Calculated properties

Task: estimate the r²SCAN+rVV10 result for a short-circuited metal-insulator-metal stack (metal: W(110), insulator: wurtzite AlN(0001)) (10 cation planes thick, bcc W strained to fit the film, abrupt single-domain model, at the interface that the polarization points away from) (remark: not checked against measurements).
Answer: areal density of contacts from the film's N to the electrode's W 21.6 per nm², shortest length of contacts from the film's N to the electrode's W 2.15 Å, mean length of contacts from the film's N to the electrode's W 2.39 Å, areal density of contacts from the film's Al to the electrode's W 24.0 per nm², shortest length of contacts from the film's Al to the electrode's W 2.73 Å and mean length of contacts from the film's Al to the electrode's W 3.00 Å